| formula | space group | system | theory | remark | result |
|---|---|---|---|---|---|
| Ti3Nb2B6 (titanium niobium boride) | No. 65 | C in an interstitial position | r²SCAN | - | C binding energy (one added atom) -0.97 eV; ΔV on adding one C atom 7.2 Å³; Δμ_tot of the cell upon incorporation of a single C atom 0.00 μ_B |
| MgCd2Se2S | No. 36 | C in an interstitial position | r2SCAN+rVV10 | - | C binding energy (one added atom) -4.94 eV; ΔV on adding one C atom 7.6 Å³; Δμ_tot of the cell upon incorporation of a single C atom 2 μ_B |
| Zr6As2O | C2/m | interstitial C | r²SCAN | - | C binding energy (one added atom) 2.26 eV; ΔV on adding one C atom 3.7 Å³; Δμ_tot of the cell upon incorporation of a single C atom 0.00 μ_B |
| W7Mo | R-3m | interstitial C | r²SCAN | - | C binding energy (one added atom) -1.98 eV; ΔV on adding one C atom 9.0 Å³; Δμ_tot of the cell upon incorporation of a single C atom 0.00 μ_B |
| La15Ni8O32 | Cm | interstitial C | r²SCAN | - | C binding energy (one added atom) -0.13 eV; ΔV on adding one C atom 40.0 Å³; Δμ_tot of the cell upon incorporation of a single C atom 4 μ_B |
| Hf3Sn | I4/mmm | interstitial C | r²SCAN | - | C binding energy (one added atom) 0.78 eV; ΔV on adding one C atom 7.4 Å³; Δμ_tot of the cell upon incorporation of a single C atom 0.00 μ_B |
| TiSiO4 | F-43m | interstitial C | r²SCAN | with the framework broken | C binding energy (one added atom) -4.02 eV |
| Rh2WO6 (rhodium tungsten oxide) | No. 136 | C in an interstitial position | r²SCAN | - | C binding energy (one added atom) -2.81 eV; ΔV on adding one C atom 12.7 Å³; Δμ_tot of the cell upon incorporation of a single C atom 0.00 μ_B |
| columbite-type MgV2O6 | No. 60 | C in an interstitial position | r²SCAN | with the framework broken | C binding energy (one added atom) -0.48 eV |
| MgHg2Te3 (magnesium mercury telluride) | No. 9 | C in an interstitial position | r2SCAN+rVV10 | - | C binding energy (one added atom) -4.90 eV; ΔV on adding one C atom 12.0 Å³; Δμ_tot of the cell upon incorporation of a single C atom 2 μ_B |
| Hg3BeTe4 (mercury beryllium telluride) | No. 215 | C in an interstitial position | r2SCAN+rVV10 | - | C binding energy (one added atom) -4.49 eV; ΔV on adding one C atom 8.5 Å³; Δμ_tot of the cell upon incorporation of a single C atom 0.00 μ_B |
| Gd2TiO5 | Pnma | interstitial C | r²SCAN | with one O atom pushed out of its site | C binding energy (one added atom) -4.78 eV; ΔV on adding one C atom 8.6 Å³ |
| HfNb5C6 (hafnium niobium carbide) | No. 12 | native C interstitial | r²SCAN | - | C binding energy (one added atom) -4.51 eV; ΔV on adding one C atom 8.2 Å³; Δμ_tot of the cell upon incorporation of a single C atom 0.00 μ_B |
| HfAl4C4 (hafnium aluminum carbide) | No. 164 | native C interstitial | r²SCAN | - | C binding energy (one added atom) -2.78 eV; ΔV on adding one C atom 11.8 Å³; Δμ_tot of the cell upon incorporation of a single C atom 0.00 μ_B |
| hexagonal Pd2Ge | - | C in an interstitial position | r²SCAN | - | C binding energy (one added atom) -3.18 eV; ΔV on adding one C atom 7.7 Å³; Δμ_tot of the cell upon incorporation of a single C atom 0.00 μ_B |
| Sc3Zr5N8 (scandium zirconium nitride) | No. 166 | C in an interstitial position | r²SCAN | with one N atom pushed out of its site | C binding energy (one added atom) -4.22 eV; ΔV on adding one C atom 11.6 Å³ |
| Ti2WPd intermetallic | No. 123 | C in an interstitial position | r²SCAN | - | C binding energy (one added atom) 0.04 eV; ΔV on adding one C atom 9.6 Å³; Δμ_tot of the cell upon incorporation of a single C atom 0.00 μ_B |
| Sc5As4Te | No. 71 | C in an interstitial position | r²SCAN | - | C binding energy (one added atom) -3.20 eV; ΔV on adding one C atom 16.7 Å³; Δμ_tot of the cell upon incorporation of a single C atom 0.00 μ_B |
| ordered Zr0.5Ti0.5N | No. 166 | C in an interstitial position | r²SCAN | - | C binding energy (one added atom) -4.03 eV; ΔV on adding one C atom 11.7 Å³; Δμ_tot of the cell upon incorporation of a single C atom 0.00 μ_B |
| CoNi7Si8 (cobalt nickel silicide) | No. 2 | C in an interstitial position | r²SCAN | - | C binding energy (one added atom) -3.08 eV; ΔV on adding one C atom 8.7 Å³; Δμ_tot of the cell upon incorporation of a single C atom 0.00 μ_B |
| Ca3Pd4Bi8 | Pbam | interstitial C | r2SCAN+rVV10 | - | C binding energy (one added atom) -3.30 eV; ΔV on adding one C atom 14.4 Å³; Δμ_tot of the cell upon incorporation of a single C atom 0.00 μ_B |
| Ti6GaC (titanium gallium carbide) | No. 148 | native C interstitial | r²SCAN | - | C binding energy (one added atom) 1.11 eV; ΔV on adding one C atom 6.2 Å³; Δμ_tot of the cell upon incorporation of a single C atom -7.56 μ_B |
| HgBiAs (mercury bismuth arsenide) | No. 156 | C in an interstitial position | r2SCAN+rVV10 | - | C binding energy (one added atom) -2.71 eV; ΔV on adding one C atom 9.2 Å³; Δμ_tot of the cell upon incorporation of a single C atom 0.00 μ_B |
| YZr3N4 (yttrium zirconium nitride) | No. 221 | C in an interstitial position | r²SCAN | with one N atom pushed out of its site | C binding energy (one added atom) -3.08 eV; ΔV on adding one C atom 12.3 Å³ |